Calculated properties

At the HSE06 level, GaN (wurtzite), Li content 16.7% and Ta content 16.7% of cation sites (stress-free, one quasi-random Ga32Li8Ta8N48 cell) (remark: not checked against measurements) shows an open-circuit longitudinal sound velocity along the c axis of 5.31 km/s.
At the HSE06 level, wurtzite-type ZnS with cadmium substituted on 4.17% of the cation sites (stress-free, one quasi-random Zn46Cd2S48 cell) (remark: not checked against measurements) shows an open-circuit longitudinal sound velocity along the c axis of 5.86 km/s.